Computed values

Crystal & Space group & System & Functional & E$_{vac}$ − E$_{CBM}$ [eV] \\
\hline
Pb$_3$S$_2$Se(11$\bar{2}$0) surface & P$\bar{3}$m1 & 8.4 Å slab & LDA & 3.73 \\
CdSb$_2$(100) surface & Pna2$_1$ & 11.3 Å slab & PBE & 3.60 \\
CdI2-type HfSe$_2$ & - & two-dimensional crystal, 4 layers thick & LDA & 5.39 \\
Na5LiC6 & Imm2 & (010) surface, 18.2 Å film & r2SCAN & 1.27 \\
Li$_3$Al$_2$GaO$_6$(10$\bar{1}$0) surface & P31m & 4.6 Å slab & r2SCAN & 3.51 \\
Mg$_2$H$_2$O$_3$ & P$\bar{3}$m1 & two-dimensional crystal, 1-layer-thick film & revTPSS & 0.83 \\
orthorhombic perovskite BaCeO$_3$(001) surface & Pnma & 12.4 Å slab & HSE06 & 2.04 \\
HgCd$_2$S$_2$Se(11$\bar{2}$0) surface & P3m1 & 8.4 Å slab & HSE06 & 4.15 \\